Within GGA-PBEsol, tantalum atoms randomly occupying aluminum lattice sites in nickel monoaluminide in Pm3̄m (2.8 per 100 lattice sites, or 6% of the Al sites, begun with parallel moments) is found to have a mean size of an atom's magnetic moment of 0.00 μB and a largest size of an atom's magnetic moment of 0.00 μB.
Within GGA-PBEsol, O atoms randomly occupying interstitial sites in cobalt monosilicide in P2₁3 (3.1 per 100 lattice sites, begun with parallel moments) is found to have a mean size of an atom's magnetic moment of 0.01 μB and a largest size of an atom's magnetic moment of 0.37 μB.